Within HSE06, triclinic CaGd$_{4}$O$_{7}$ (P$\bar{1}$, triclinic) is found to have a calculated E$_{g}$^dir of 5.33 eV, a crystal density of 7.22 g/cm³ and an E$_{hull}$ (compound itself excluded from the hull) of 46 meV atom⁻¹.
Interstitial Zn in CdSnSb2 (I-42d) was studied in r2SCAN+rVV10, against HSE06's band edges, where its donor energy level below the bottom of the conduction band equals 0.06 eV and its ionization energy of the deepest defect level, measured from the nearer band edge equals 0.06 eV.
Within HSE06, tetragonal ordered PbZr$_{0.5}$Ti$_{0.5}$O$_{3}$ (P4mm, tetragonal) is found to have a calculated bandgap of 3.47 eV.
Within RPBE, a tetragonal V$_{2}$Co(110) slab (I4/mmm, tetragonal) (slab: large) is found to have a ΔE_H (RPBE) of -0.66 eV, a ΔE_S (RPBE) of -2.71 eV and a ΔE_H* − ΔE_S* (RPBE) of 2.05 eV.
monoclinic KLuGe$_{2}$O$_{6}$ (C2/c, monoclinic) was studied in r2SCAN+rVV10, from the elastic constants, where its polycrystalline P-wave velocity V$_{P}$ equals 5.36 km/s, its shear-wave speed in the polycrystal equals 2.97 km/s and its θ$_{D}$ from the elastic constants C$_{ij}$ equals 407 K.
Within r2SCAN, orthorhombic Mo$_{2}$BC (Cmcm, orthorhombic) is found to have a V/N of 10.3 Å³ per atom.
Within r2SCAN+rVV10, a triclinic K$_{2}$PbO$_{2}$(01$\bar{1}$) slab (P$\bar{1}$, triclinic) is found to have a semilocal EA of 1.45 eV and an ionization potential (semilocal DFT) of 3.62 eV.
Within r2SCAN, L12 LuPd$_{3}$ is found to have a crystal density of 12.36 g/cm³, an E$_{hull}$ (compound itself excluded from the hull) of -156 meV atom⁻¹, a cohesive energy per atom of 5.08 eV per atom and a density of states at the Fermi energy of 0.50 per eV per atom.
orthorhombic HgCd$_{2}$Se$_{2}$S (Cmc2$_{1}$, orthorhombic) was studied in r2SCAN+rVV10, where its rigidity modulus equals 14 GPa and its E-modulus equals 38 GPa.
Within r2SCAN+rVV10, triclinic (H$_{3}$O)$_{2}$HfF$_{6}$ (P$\bar{1}$, triclinic) (no spin) is found to have a crystal density of 3.61 g/cm³ and a cohesive energy per atom of 4.37 eV per atom.
Experiment gives Ge4Sb2Te7 (R-3m) a density of 6.408 g/cm³ (trigonal, calculated from lattice parameters). Within r2SCAN+D4, Ge4Sb2Te7 (R-3m) is found to have a crystal density of 6.31 g/cm³ and an E$_{hull}$ (compound itself excluded from the hull) of 36 meV atom⁻¹.
Within HSE06, rhombohedral YBiTe$_{3}$ (R3m, rhombohedral) (remark: without spin-orbit coupling) is found to have a calculated bandgap of 1.30 eV.